First-principles data

Within strained cells' levels (r²SCAN, without spin-orbit coupling), HgZnSe2 in Pna2_1 (temperature: 600, bands: hse06, carriers: electrons, doping: 19) is found to have a CBM deformation potential E_def of 5.2 eV. Within strained cells' levels (r²SCAN, without spin-orbit coupling), HgTe4 in P3_121 (temperature: 300, bands: hse06, carriers: electrons, doping: 19) is found to have a CBM deformation potential E_def of 1.2 eV.